Relaxed structures from a DFT study of the reaction Ga(C2H5)3(g) → Ga(C2H5)2* + C2H5* (dissociative adsorption; Ga(C2H5)2 goes to the N atom and C2H5 to the In atom) at two bonded surface atoms (bare In and bare N) on clean InN(11-20)

They can include metastable forms and reference structures, such as a clean host or a free molecule. Learned potentials proposed many of the starting structures, and made any amorphous part.

A slab (C6GaH31In40N40), relaxed in r2SCAN+rVV10 with the first 32 atoms held:
118
Lattice="12.2549 0 0 0 11.4112 0 0 0 25" pbc="T T F"
H 4.277 2.294 6
H 10.405 2.294 6
H 1.85 5.147 6
H 7.978 5.147 6
H 4.277 8 6
H 10.405 8 6
H 1.85 10.852 6
H 7.978 10.852 6
H 1.5 2.487 6.607
H 7.627 2.487 6.607
H 4.628 5.34 6.607
H 10.755 5.34 6.607
H 1.5 8.193 6.607
H 7.627 8.193 6.607
H 4.628 11.046 6.607
H 10.755 11.046 6.607
In 1.021 0 7.436
In 7.149 0 7.436
N 1.021 2.165 7.436
N 7.149 2.165 7.436
In 5.106 2.853 7.436
In 11.234 2.853 7.436
N 5.106 5.018 7.436
N 11.234 5.018 7.436
In 1.021 5.706 7.436
In 7.149 5.706 7.436
N 1.021 7.87 7.436
N 7.149 7.87 7.436
In 5.106 8.558 7.436
In 11.234 8.558 7.436
N 5.106 10.723 7.436
N 11.234 10.723 7.436
In 4.056 0.036 9.194
In 10.185 0.037 9.194
N 4.111 2.201 9.229
N 10.239 2.2 9.229
In 2.07 2.895 9.192
In 8.2 2.891 9.193
N 2.012 5.057 9.236
N 8.138 5.053 9.233
In 4.055 5.746 9.199
In 10.182 5.744 9.195
N 4.118 7.907 9.235
N 10.239 7.905 9.227
In 2.073 8.592 9.196
In 8.198 8.597 9.193
N 2.017 10.756 9.227
N 8.144 10.76 9.227
In 1.007 0.04 10.976
In 7.13 0.045 10.971
N 1.047 2.208 10.96
N 7.171 2.214 10.966
In 5.126 2.9 10.969
In 11.255 2.895 10.976
N 5.078 5.068 10.988
N 11.202 5.061 10.966
In 0.996 5.75 10.992
In 7.128 5.759 10.979
N 1.046 7.917 10.966
N 7.17 7.921 10.96
In 5.122 8.605 10.995
In 11.253 8.6 10.975
N 5.082 10.774 10.965
N 11.214 10.768 10.962
N 10.214 7.9 12.749
N 8.172 10.76 12.746
In 4.067 0.035 12.784
In 10.201 0.033 12.78
N 4.084 2.207 12.752
N 10.225 2.194 12.756
In 2.05 2.896 12.775
In 8.202 2.889 12.775
N 8.147 5.047 12.765
N 2.019 5.057 12.775
In 10.193 5.741 12.787
In 4.037 5.766 12.772
N 4.099 7.917 12.779
In 2.056 8.585 12.792
In 8.185 8.599 12.78
N 2.041 10.75 12.755
In 0.835 0.153 14.324
In 6.985 0.161 14.319
In 5.302 2.963 14.312
In 11.411 3.022 14.338
In 11.416 8.714 14.323
In 0.848 5.844 14.415
In 7.015 5.898 14.35
In 5.248 8.751 14.41
N 1.055 2.19 14.528
N 7.212 2.21 14.547
N 5.073 5.04 14.54
N 11.171 5.057 14.546
N 7.175 7.938 14.522
N 11.187 10.755 14.544
N 1.059 7.906 14.552
N 5.069 10.813 14.555
H 2.214 4.204 15.532
H 3.703 7.713 15.688
H 7.436 4.328 16.289
C 2.424 4.781 16.446
Ga 4.349 5.39 16.398
H 1.88 5.749 16.455
H 5.338 7.777 16.538
C 4.3 7.407 16.573
H 7.283 5.924 17.108
C 7.13 4.841 17.217
H 5.561 3.407 17.597
H 0.893 3.715 17.608
C 1.961 3.95 17.641
C 5.687 4.496 17.587
H 2.498 3 17.669
C 3.602 7.957 17.815
H 3.561 9.049 17.837
H 2.573 7.594 17.867
H 7.867 4.508 17.955
H 2.16 4.469 18.581
H 5.485 4.824 18.612
H 4.116 7.627 18.72

A slab (C6GaH31In40N40), relaxed in r2SCAN+rVV10 with the first 32 atoms held:
118
Lattice="12.2549 0 0 0 11.4112 0 0 0 25" pbc="T T F"
H 4.277 2.294 6
H 10.405 2.294 6
H 1.85 5.147 6
H 7.978 5.147 6
H 4.277 8 6
H 10.405 8 6
H 1.85 10.852 6
H 7.978 10.852 6
H 1.5 2.487 6.607
H 7.627 2.487 6.607
H 4.628 5.34 6.607
H 10.755 5.34 6.607
H 1.5 8.193 6.607
H 7.627 8.193 6.607
H 4.628 11.046 6.607
H 10.755 11.046 6.607
In 1.021 0 7.436
In 7.149 0 7.436
N 1.021 2.165 7.436
N 7.149 2.165 7.436
In 5.106 2.853 7.436
In 11.234 2.853 7.436
N 5.106 5.018 7.436
N 11.234 5.018 7.436
In 1.021 5.706 7.436
In 7.149 5.706 7.436
N 1.021 7.87 7.436
N 7.149 7.87 7.436
In 5.106 8.558 7.436
In 11.234 8.558 7.436
N 5.106 10.723 7.436
N 11.234 10.723 7.436
In 4.056 0.037 9.194
In 10.184 0.037 9.194
N 4.112 2.203 9.23
N 10.238 2.2 9.228
In 2.071 2.893 9.192
In 8.198 2.891 9.194
N 2.015 5.056 9.234
N 8.139 5.053 9.232
In 4.058 5.746 9.201
In 10.183 5.743 9.195
N 4.117 7.906 9.233
N 10.24 7.905 9.228
In 2.074 8.592 9.196
In 8.199 8.597 9.192
N 2.016 10.756 9.227
N 8.144 10.76 9.228
In 1.006 0.041 10.975
In 7.126 0.046 10.97
N 1.046 2.21 10.961
N 7.166 2.214 10.963
In 5.121 2.9 10.977
In 11.253 2.893 10.976
N 5.08 5.068 10.991
N 11.208 5.06 10.966
In 1.001 5.749 10.987
In 7.13 5.759 10.978
N 1.045 7.915 10.967
N 7.17 7.922 10.957
In 5.122 8.605 10.991
In 11.252 8.601 10.975
N 5.079 10.774 10.966
N 11.213 10.769 10.963
N 10.211 7.9 12.749
N 8.166 10.764 12.746
In 4.066 0.039 12.785
In 10.194 0.033 12.781
N 4.084 2.21 12.76
N 10.21 2.194 12.751
In 2.05 2.892 12.781
In 8.185 2.886 12.778
N 8.156 5.046 12.758
N 2.03 5.053 12.773
In 10.194 5.742 12.781
In 4.053 5.761 12.785
N 4.1 7.913 12.771
In 2.062 8.583 12.789
In 8.178 8.604 12.778
N 2.04 10.746 12.754
In 0.826 0.144 14.317
In 6.977 0.164 14.322
In 11.392 3.022 14.33
In 7.032 5.896 14.35
In 11.408 8.706 14.327
In 5.279 2.959 14.353
In 0.846 5.853 14.379
In 5.245 8.751 14.403
N 1.025 2.181 14.509
N 5.093 5.044 14.547
N 11.179 5.062 14.549
N 7.171 7.942 14.518
N 11.18 10.746 14.544
N 7.202 2.212 14.553
N 1.059 7.902 14.555
N 5.062 10.813 14.556
H 3.59 7.679 15.565
H 2.156 4.362 15.747
H 3.778 2.419 16.184
H 7.608 4.47 16.194
Ga 4.441 5.432 16.428
C 4.141 7.43 16.492
H 5.158 7.862 16.517
C 2.784 4.331 16.659
H 7.536 6.16 16.85
H 2.216 2.222 16.915
C 3.097 2.867 16.94
C 7.375 5.095 17.078
H 2.166 4.733 17.468
C 5.967 4.818 17.594
H 2.315 7.593 17.639
C 3.335 7.98 17.667
H 3.27 9.072 17.665
H 5.871 3.745 17.794
H 8.172 4.83 17.782
H 3.609 2.752 17.898
H 5.84 5.312 18.564
H 3.781 7.678 18.618

A slab (C6GaH31In40N40), relaxed in r2SCAN+rVV10 with the first 32 atoms held:
118
Lattice="12.2549 0 0 0 11.4112 0 0 0 25" pbc="T T F"
H 4.277 2.294 6
H 10.405 2.294 6
H 1.85 5.147 6
H 7.978 5.147 6
H 4.277 8 6
H 10.405 8 6
H 1.85 10.852 6
H 7.978 10.852 6
H 1.5 2.487 6.607
H 7.627 2.487 6.607
H 4.628 5.34 6.607
H 10.755 5.34 6.607
H 1.5 8.193 6.607
H 7.627 8.193 6.607
H 4.628 11.046 6.607
H 10.755 11.046 6.607
In 1.021 0 7.436
In 7.149 0 7.436
N 1.021 2.165 7.436
N 7.149 2.165 7.436
In 5.106 2.853 7.436
In 11.234 2.853 7.436
N 5.106 5.018 7.436
N 11.234 5.018 7.436
In 1.021 5.706 7.436
In 7.149 5.706 7.436
N 1.021 7.87 7.436
N 7.149 7.87 7.436
In 5.106 8.558 7.436
In 11.234 8.558 7.436
N 5.106 10.723 7.436
N 11.234 10.723 7.436
In 4.057 0.037 9.196
In 10.186 0.037 9.194
N 4.114 2.202 9.232
N 10.241 2.2 9.229
In 2.072 2.894 9.192
In 8.2 2.889 9.192
N 2.012 5.056 9.234
N 8.139 5.051 9.23
In 4.054 5.744 9.203
In 10.183 5.744 9.193
N 4.119 7.906 9.238
N 10.238 7.906 9.227
In 2.075 8.593 9.194
In 8.198 8.598 9.192
N 2.018 10.757 9.227
N 8.144 10.76 9.228
In 1.01 0.041 10.977
In 7.128 0.043 10.972
N 1.051 2.209 10.962
N 7.17 2.211 10.961
In 5.126 2.898 10.978
In 11.26 2.899 10.973
N 5.073 5.068 10.999
N 11.203 5.064 10.964
In 0.998 5.752 10.99
In 7.123 5.759 10.966
N 1.05 7.919 10.964
N 7.167 7.921 10.958
In 5.118 8.602 11.001
In 11.256 8.6 10.972
N 5.08 10.771 10.97
N 11.217 10.768 10.961
N 8.143 5.043 12.748
N 10.214 7.901 12.745
N 8.172 10.757 12.745
In 4.07 0.035 12.79
In 10.201 0.039 12.775
N 4.089 2.206 12.763
N 10.231 2.197 12.75
In 2.053 2.897 12.779
In 8.205 2.884 12.768
N 2.013 5.059 12.772
In 10.188 5.742 12.783
In 4.031 5.756 12.79
N 4.1 7.911 12.794
In 2.056 8.587 12.793
In 8.187 8.599 12.772
N 2.043 10.753 12.759
In 0.836 0.16 14.326
In 6.995 0.167 14.322
In 5.299 2.943 14.345
In 11.411 3.023 14.338
In 6.992 5.89 14.311
In 11.409 8.73 14.316
In 0.827 5.851 14.409
In 5.256 8.747 14.419
N 1.06 2.199 14.539
N 7.226 2.214 14.539
N 11.154 5.056 14.545
N 1.046 7.916 14.542
N 7.178 7.921 14.514
N 11.183 10.771 14.545
N 5.065 5.028 14.579
N 5.079 10.807 14.56
H 2.209 4.342 15.492
H 3.85 7.681 15.819
H 2 5.99 16.302
H 4.412 2.384 16.427
C 2.357 4.947 16.401
Ga 4.352 5.348 16.455
H 5.504 7.679 16.605
C 4.459 7.35 16.69
H 6.463 4.092 17.148
C 4.897 2.618 17.403
H 5.66 1.848 17.542
C 5.431 4.047 17.518
H 0.564 4.316 17.503
H 1.922 3.208 17.605
C 1.655 4.264 17.571
C 3.819 7.927 17.95
H 3.809 9.02 17.963
H 4.092 2.435 18.116
H 2.784 7.592 18.05
H 1.945 4.713 18.524
H 5.477 4.329 18.573
H 4.36 7.593 18.839
